Q: What does r2SCAN+rVV10 give for NbY$_{3}$O [No. 221]?
A: The density is 5.80 g cm⁻³, the E$_{compound}$ − E$_{competing}$ phases is 229 meV per atom, the cohesive energy per atom is 5.60 eV/atom and the density of states at the Fermi level is 0.79 per eV per atom.